AgNiCu2Al4 (space group Pmmm) was studied in DFT (PBE), where its atomic volume equals 13.8 Å³/atom. Within DFT (LDA), S3 Se3 Ti2 Zr1 (space group P3m1, trigonal) (uniaxial [1-100] strain of +3%) is found to have an atomic volume of 20.0 Å³/atom. Within DFT (r2SCAN), hcp Hf (space group P6_3/mmc, hexagonal) (uniaxial [11-20] strain of +1%) is found to have an average Poisson strain of -0.276 %. the nickel antimonide Ni3Sb (space group Pm-3m, cubic) was studied in DFT (PBE), where its bulk elastic modulus equals 162 GPa. Within DFT (PBEsol), SnGe2Si2 (space group Cm) (-2% biaxial strain in the (100) plane) is found to have a longest center-to-vertex distance in the Ge coordination polyhedron of 2.600 angstrom and a perpendicular strain ε⊥ along the (100) normal of 1.183 %. CdPO3 (space group R3) (+1.2% uniaxial strain along [0001]) was studied in DFT (PBE) (remark: doubtful), where its harmonic average of the effective mass of holes over crystal directions equals 5.715 m₀. intermetallic LiLaAg2 (space group P4/mmm, tetragonal) (uniaxial [110] strain of -1.6%) was studied in PET-OMAD-S (machine-learned potential), where its energy relative to the unstrained structure equals 0.328 meV/atom and its uniaxial tensile stress (negative in compression) equals -0.284 GPa. the tin platinum selenide SnPtSe4 (space group P2/m, monoclinic) was studied in DFT (PBE) (remark: doubtful: it includes the strain energy of another functional's geometry), where its ΔHf equals -0.35 eV atom⁻¹. the indium aluminum antimonide InAlSb2 (space group P3m1, trigonal) was studied in TPSS, where its computed minimum direct band gap equals 0.583 eV. the copper oxide CuO (space group P6_3mc, hexagonal) was studied in SevenNet-0 (machine-learned potential) (remark: doubtful: it includes the strain energy of another functional's geometry), where its ΔHf equals -0.47 eV atom⁻¹. As measured, CuO (tenorite, C2/c) has a formation enthalpy of -157.3 kJ/mol (298 K). Within HSE06@PBE, Ge1 O4 Sn1 (space group I-4m2, tetragonal) (uniaxial [001] strain of +2.4%) is found to have a computed minimum direct band gap of 3.004 eV. NiAs-type MoN was studied in WC, where its DOS near EF (about ±0.2 eV) equals 0.457 states/eV per atom and its ⟨vF⟩ equals 7.060 10⁵ m/s.